Calculated properties

[rev-vdW-DF2] Mo4P3As5 (space group Cm): density of states within about 0.4 eV of the Fermi energy = 0.356 states/eV per atom
[HSE06] rhombohedral Zr2AuAl3 (space group R-3m, rhombohedral), neutral Al vacancy, 48 atoms per supercell: density of states within about 0.4 eV of the Fermi energy = 0.571 states/eV per atom
[r2SCAN+rVV10] monoclinic ordered MoSe0.75Te1.25 (space group Pm, monoclinic), Al atom occupying a Mo lattice site (site 4 of 4), 25% Al substitution: unit-cell edge length a = 6.222 Å, cell length b = 3.487 Å, c = 14.05 Å, average bond length at the dopant site (6 nearest neighbors) = 2.678 Å, volume change per atom = 6.487 %
[MACE-MPA-0 (machine-learned potential)] Zr5Al3 (space group Fmmm): G_Hill = 43.34 GPa, E_VRH = 114.3 GPa, Γ-point frequency of the computational cell's topmost phonon branch = 258.2 cm^-1, Voigt-Reuss-Hill Poisson ratio ν_VRH = 0.319, isotropic aggregate VP = 5.449 km/s, isotropic aggregate VS = 2.808 km/s
[HSE06] ordered Sb2S0.5Te2.5, neutral antisite S on the Sb sublattice (site 3 of 4) in a sheet, 20 atoms per supercell (remark: doubtful): work function φ = 5.15 eV
[PBEsol] rhombohedral Zr2PdAl3 (space group R-3m, rhombohedral), Hf atom occupying a Zr lattice site, 1 out of 8: substitution energy = 0.20 eV
[optB88-vdW] rhombohedral Ta3W3Mo (space group R3m, rhombohedral): density of states within about 0.4 eV of the Fermi energy = 0.597 states/eV per atom
[LDA] tetragonal ordered BeS0.5Te0.5 (space group I-42d, tetragonal), Cl atom occupying a S lattice site, 1 out of 8: theoretical maximum gap around the Fermi energy = 3.519 eV, theoretical occupied-unoccupied gap = 0.000 eV
[HSE06] TiIrGe (space group Pnma), (001) surface, 3.7 Å film: work function φ = 3.51 eV
[HISS+SOC] tetragonal SrLaSi4 (space group I-4m2, tetragonal), (100) surface, 4.4-Å-thick slab (remark: doubtful: it includes the strain energy of another functional's geometry): γ_surf = 1.03 J/m²
[vdW-DF-cx] orthorhombic PtAuAg2 (space group Pmm2, orthorhombic), (110) surface, 6.9-Å-thick slab (remark: doubtful: the k-mesh, or the interpolation on it, may be too coarse): work function φ = 5.05 eV
[PBEsol] trigonal Mg6Ir2Rh (space group P-3m1, trigonal): minimum optical phonon frequency ω_min at the Γ point (imaginary modes negative) = 67.77 cm^-1